Simulation summary

At the PBEsol level, Pb5Se3Te2 (100) (C2/m) (12.7 Å film) shows a specific surface energy of 0.4 J m-2.

According to PBE, CoAl4 (10-11) (R-3m) (4.9 Å film) has a specific surface energy of 1.1 J m-2.

At the r2SCAN level, thortveitite-type Mg2As2O7 (110) (C2/m) (15.5 Å film) (remark: doubtful: it includes the strain energy of another functional's geometry) shows a specific surface energy of 0.7 J m-2.

According to WC, the (11-20) surface of AgAl (P-6m2) (5.8 Å film) (remark: doubtful: it includes the strain energy of another functional's geometry) has a specific surface energy of 1.2 J m-2.

According to PBE, Mn2GaSi (100) (Pmn21) (7.7 Å film) has a specific surface energy of 1.3 J m-2.

According to PBEsol, In2GaP2As (010) (Imm2) (6.1 Å film) has a specific surface energy of 0.8 J m-2.

According to PET-OMat-S (machine-learned potential), the (11-20) surface of Co2NiSi6 (P-3m1) (5.7 Å film) has a specific surface energy of 1.6 J m-2.

According to PBE+D3(BJ), ε-Ag3Sn (100) (Pmmn) (7.3 Å film) (remark: doubtful: it includes the strain energy of another functional's geometry) has a specific surface energy of 1.1 J m-2.

According to rSCAN, the (010) surface of KSb2 (C2/m) (8.4 Å film) (remark: doubtful: it includes the strain energy of another functional's geometry) has a specific surface energy of 0.3 J m-2.

At the r2SCAN+D3(BJ) level, 4H-Ag (0001) (P63/mmc) (16.3 Å film) (remark: doubtful: it includes the strain energy of another functional's geometry) shows a specific surface energy of 1.3 J m-2. Measurements on Ag (Fm-3m) find a mean surface energy of 1.14 J/m² (crystal-vapour).

At the PBEsol level, NbW2Mo2 (010) (Fmm2) (4.5 Å film) shows a specific surface energy of 3.1 J m-2.

At the PET-OMat-S (machine-learned potential) level, 2H-AlP (11-20) (5.8 Å film) shows a specific surface energy of 0.8 J m-2.

According to PBEsol, BeZnO2 (110) (I-42d) (9.1 Å film) (remark: doubtful: it includes the strain energy of another functional's geometry) has a specific surface energy of 1.5 J m-2.

According to r2SCAN, AuO2 (001) (I41/amd) (11.8 Å film) (remark: doubtful: it includes the strain energy of another functional's geometry) has a specific surface energy of 1.5 J m-2.

According to r2SCAN+rVV10, YScInN3 (110) (I4mm) (4.7 Å film) has a specific surface energy of 1.2 J m-2.

According to LDA, 2H-GaP (11-20) (3.8 Å film) has a specific surface energy of 0.8 J m-2. As measured, GaP (zinc-blende, F-43m) has a surface energy of 1.9 J/m² ((110) face).

According to SevenNet-0 (machine-learned potential), the (110) surface of Ni2AuSn (Fm-3m) (8.6 Å film) has a specific surface energy of 0.9 J m-2.

At the BLYP+D3(BJ) level, LaSO (110) (Cmce) (8.0 Å film) (remark: doubtful: it includes the strain energy of another functional's geometry) shows a specific surface energy of 1.5 J m-2.

According to PBEsol, HfZrC2 (10-10) (R-3m) (3.8 Å film) has a specific surface energy of 3.0 J m-2.

At the PET-MAD-S 1.6 (machine-learned potential) level, C54-TiSi2 (100) (3.6 Å film) shows a specific surface energy of 2.0 J m-2.

At the PBE level, Li3Sc2AlAs3I3 (10-10) (P31m) (6.0 Å film) shows a specific surface energy of 0.5 J m-2.

According to PET-OMAD-S (machine-learned potential), NiO (101) (P42/mmc) (12.1 Å film) has a specific surface energy of 1.2 J m-2.

At the PET-OMAD-S+D3(BJ) (machine-learned potential) level, CuP2 (110) (P21/c) (7.1 Å film) shows a specific surface energy of 1.2 J m-2.

At the PBE level, TaWMoP3 (010) (Amm2) (9.7 Å film) (remark: doubtful: it includes the strain energy of another functional's geometry) shows a specific surface energy of 2.5 J m-2.

At the SevenNet-0 (machine-learned potential) level, the (11-20) surface of Mg3ZnO4 (R-3m) (6.0 Å film) shows a specific surface energy of 1.9 J m-2.

According to PET-OMAD-S (machine-learned potential), BaSnS2 (010) (P21/c) (11.9 Å film) has a specific surface energy of 0.2 J m-2.

According to SevenNet-0 (machine-learned potential), hexagonal PtPb (10-10) (11.2 Å film) has a specific surface energy of 0.5 J m-2.

According to r2SCAN, Ta2O5 (010) (Pmmn) (13.1 Å film) (remark: doubtful: it includes the strain energy of another functional's geometry) has a specific surface energy of 0.8 J m-2.

At the PET-OMat-S (machine-learned potential) level, the (100) surface of FeCoNi (Imm2) (5.0 Å film) shows a specific surface energy of 2.4 J m-2.

According to PET-OMat-S (machine-learned potential), VWC (100) (Pmn21) (5.9 Å film) has a specific surface energy of 3.3 J m-2.

According to LDA, CoNiSi4 (100) (Pmmn) (5.7 Å film) has a specific surface energy of 2.0 J m-2.

According to PBEsol, a (11-20) slab of moncheite (PtTe2) (8.1 Å film) (remark: doubtful: it includes the strain energy of another functional's geometry) has a specific surface energy of 1.0 J m-2.